DFT results

r2SCAN run on V4AuSnC2 (P-6m2) finished: magnetic moment = 0.0 μB per atom
r²SCAN+U run on NiAs2O6 (P-31m) finished: magnetic moment = 0.0 μB per atom
r2SCAN run on Nb₂Co₂Zn (P4/mbm, tetragonal) finished: magnetic moment = 0.0 μB per atom
r2SCAN run on Sc6RhSb2 (P-62m) finished: magnetic moment = 0.4 μB per atom
r2SCAN run on Ca₂MnPt₃Si₄ (P4̄m2, tetragonal) finished: magnetic moment = 0.0 μB per atom
r2SCAN run on La₃CuAg (Cmcm, orthorhombic) finished: magnetic moment = 0.0 μB per atom
r2SCAN run on Eu₆AsO₁₂ (R3̄, rhombohedral) finished: magnetic moment = 1.8 μB per atom
r²SCAN+U run on Ba₃CoRu₂O₉ (P3̄m1, trigonal) finished: magnetic moment = 0.0 μB per atom
r2SCAN run on BePuF5 (C2/c) finished: magnetic moment = 0.7 μB per atom
r2SCAN run on TaFe₂B (Cmcm, orthorhombic) finished: magnetic moment = 0.0 μB per atom
r2SCAN run on Sc₄FeRu₃ (I4/mmm, tetragonal) finished: magnetic moment = 0.0 μB per atom
r2SCAN run on TlFeTiS3 (P-1) finished: magnetic moment = 0.0 μB per atom
r2SCAN run on Sc₂ZrSn (P4/mmm, tetragonal) finished: magnetic moment = 0.6 μB per atom
r2SCAN run on Cr3GaN (P-4m2) finished: magnetic moment = 0.0 μB per atom
r2SCAN run on Sc₅ZrRu₄ (P4/mmm, tetragonal) finished: magnetic moment = 0.1 μB per atom
r²SCAN+U run on Co3Cr(PO4)4 (Pm) finished: magnetic moment = 0.0 μB per atom
r2SCAN run on CaRhAsO₆ (P3̄1c, trigonal) finished: magnetic moment = 0.2 μB per atom
r²SCAN+rVV10 run on ZnPaBr6 (C2/m) finished: magnetic moment = 0.1 μB per atom
r²SCAN+U run on NiAl2TeO6 (C2/c) finished: magnetic moment = 0.0 μB per atom
r2SCAN run on Fe3Co2Ga3 (R3m) finished: magnetic moment = 1.2 μB per atom
r2SCAN run on Fe₂CoCuN (P4/mmm, tetragonal) finished: magnetic moment = 1.4 μB per atom
r2SCAN run on Sc₃NiN (Cmcm, orthorhombic) finished: magnetic moment = 0.1 μB per atom
r2SCAN run on Fe₂NiPt₈ (C2/m, monoclinic) finished: magnetic moment = 0.9 μB per atom
r2SCAN run on ZrTaC (P3m1, trigonal) finished: magnetic moment = 0.2 μB per atom
r²SCAN+U run on Rb₂KWF₆ (Fm3̄m, cubic) finished: magnetic moment = 0.3 μB per atom
r²SCAN+rVV10 run on Li₄Ba₂InBi₃ (P4̄m2, tetragonal) finished: magnetic moment = 0.1 μB per atom
r2SCAN run on Y6InSi2 (Immm) finished: magnetic moment = 0.0 μB per atom
r²SCAN+rVV10 run on Gd2Sc2BI5 (C2/m) finished: magnetic moment = 0.0 μB per atom
r2SCAN run on SrFePuN3 (P21/m) finished: magnetic moment = 0.0 μB per atom
r2SCAN run on Ba₆Au₂N (P2₁/c, monoclinic) finished: magnetic moment = 0.1 μB per atom
r²SCAN+rVV10 run on Au2RuBr6 (C2/c) finished: magnetic moment = 0.0 μB per atom
r²SCAN+U run on Cr₂(PO₄)(P₂O₇) (C2/c, monoclinic) finished: magnetic moment = 0.3 μB per atom